Mo (Im-3m, no. 229), diffusion of interstitial N, at the highest-energy saddle point for 3D diffusion, N coordinated by 4 Mo by r2SCAN => minimum N-Mo distance 1.95 Å, distance from N to the nearest ideal Mo lattice site 1.76 Å, site-to-site distance d for the N jump 1.58 Å